Simulation summary

GGA-PBEsol run on α-cristobalite SiO2(101) with a trimethylsiloxy grafting density of 2.4 nm⁻² and 2.4 OH groups per nm², band of the Si-C stretch of CH3 bonded to Si (one mode per cell) at the reacting site after the step O-H* + HfCl4 → O-HfCl3* + HCl, 1.6 nm² per periodic cell (remark: such values missed their lab check in r2SCAN+rVV10; one of several forms of this termination; the product may have lower forms; less sure, as it couples to atoms that were held) finished: ν̃_harm = 653 cm^-1
GGA-PBEsol run on hydroxylated monoclinic HfO2(-111), with 2.3 terminal OH and 2.3 bridging OH per nm², band of the bend of OH bonded to two Hf (the highest in wavenumber of 3 such; one mode per cell) at the reacting site after the step O-H* + HfCl4 → O-HfCl3* + HCl, 1.3 nm² cell (remark: such values missed their lab check in r2SCAN+rVV10; the product may have lower forms) finished: ν̃_harm = 1151 cm^-1
rev-vdW-DF2 run on surface-hydroxylated α-Al2O3(0001) with bridge-bonded OH at an areal density of 15.3 nm⁻², band of the rock of CH3 bonded to Al (mixed with the bend of OH bonded to two Al; the lower in wavenumber of 2 such; one mode per cell) at the reacting site after the step O-SiMe3* + AlMe3 → O-AlMe2* + SiMe4 (earlier: SiMe3(NMe2) binds at O-H and loses NMe2 as HNMe2), 1.4 nm² per periodic cell (remark: such values missed their lab check in r2SCAN+rVV10; the product may have lower forms; less sure, as it couples to atoms that were held) finished: ν̃_harm = 625 cm^-1
r2SCAN+rVV10 run on H-saturated Si(100)-2×1 (two H per dimer, one on each Si), gain peak (mostly the antisymmetric deformation of CH3 bonded to C) in the infrared difference spectrum (after less before, reacting groups only, field normal to the surface, 20 cm-1 line width) of the step Si-H* + Hf(MeCp)2Me(OMe) → Si-Hf(MeCp)2(OMe)* + CH4, 1.2 nm² per periodic cell (remark: the product may have lower forms) finished: ν̃_harm = 1488 cm^-1
rev-vdW-DF2 run on β-Si3N4(0001) with NH2 and NH coverages of 6.0 and 6.0 nm⁻², band of the rock of CH3 bonded to N (the 3rd highest in wavenumber of 3 such; 4 modes per cell) at the reacting site before the step N-Hf(NH2)(NMe2)2* + NH3 → N-Hf(NH2)2(NMe2)* + HNMe2 (earlier: Hf(NMe2)4 binds at N-H and loses NMe2 as HNMe2, then NH3 replaces the grafted group's NMe2 with NH2, releasing HNMe2), 1.5 nm² per periodic cell (remark: such values missed their lab check in r2SCAN+rVV10) finished: harmonic vibrational frequency (intensity-weighted average) = 1046 cm^-1
r²SCAN run on zincblende AlAs (space group F-43m, cubic), pair made of the H interstitial and an O dopant on an As site, charge +2, Cs symmetry, local vibrational mode: the 4th highest of 7 finished: ν_harm = 469 cm^-1, wavenumber ν̃ in the harmonic approximation for ²H on the defect's H site = 463 cm^-1, harmonic frequency ω with the defect oxygen atom labeled as ¹⁸O instead of ¹⁶O = 451 cm^-1
r2SCAN+rVV10 run on Ge(001)-2×1 with all other surface sites capped by H, band of the wag of BH2 bonded to two Ge (one mode per cell) at the reacting site after the step B2H6(g) → BH3* + BH3(g) (at the two atoms of one dimer (bare Ge and bare Ge)), 2.6 nm² per periodic cell (remark: the product may have lower forms) finished: ν̃_harm = 731 cm^-1, harmonic wavenumber after deuteration (H → D) = 556 cm^-1
rev-vdW-DF2 run on bare (0001)-oriented Ru, band of the Ru-C stretch of C bonded to O and Ru (one mode per cell) at the reacting site after the step W(CO)6 → W(CO)5* + CO*, 1.0 nm² per periodic cell (remark: such values missed their lab check in r2SCAN+rVV10; the product may have lower forms) finished: ν̃_harm = 473 cm^-1
RPBE at r2SCAN's lattice run on ordered Hf0.5Zr0.5O2 (space group Pc, monoclinic), pair made of a N dopant on an O site and an Al dopant on a Zr site, polar orthorhombic phase, Hf and Zr in alternate (001) planes, charge +3, at a 3-fold site of O, C1 symmetry, local vibrational mode: the 2nd highest of 2, an asymmetric O-N-O stretch (remark: its lab check passed, but had no case like this) finished: ν_harm = 904 cm^-1
PBEsol at r2SCAN's lattice run on MgO (space group Fm-3m), B on Mg's site next to F on O's site, charge +2, Cs symmetry, local vibrational mode: the highest of 4 (remark: its lab check passed, but had no case like this) finished: ν_harm = 1156 cm^-1
GGA-PBEsol run on bare (111)-oriented Ir, band of the C-H stretch of CH bonded to two C and Ru (the lower in wavenumber of 2 such; one mode per cell) at the reacting site after the step Ru(EtCp)2 → C14H17Ru* + H* (Ru(EtCp)2 dissociates at a C-H bond of an ethyl's CH3), 1.0 nm² per periodic cell (remark: such values missed their lab check in r2SCAN+rVV10; the product may have lower forms) finished: ν̃_harm = 3057 cm^-1
r2SCAN+rVV10 run on amorphous InGaZnO4 with 6.9 OH/nm², band of the bend of OH bonded to Ga (one mode per cell) at the reacting site after the step O-H* + O-AlCl2* → (O)2AlCl* + HCl (earlier: AlCl3 monomer binds at O-H and loses Cl as HCl), 1.2 nm² per periodic cell (remark: such values missed their lab check in r2SCAN+rVV10; one small patch, and a learned potential made the glass; other bonds also changed, which the equation doesn't show; the product may have lower forms) finished: ν̃_harm = 819 cm^-1, harmonic wavenumber after deuteration (H → D) = 606 cm^-1
HSE06 at r2SCAN's lattice run on cubic CdTe, pair made of the H interstitial and a Na dopant on a Cd site, charge 0, C3v symmetry, local vibrational mode: the highest of 4, mainly a stretch of Te-H finished: ω_harm (64-site cell, 1 k-point) = 2111 cm^-1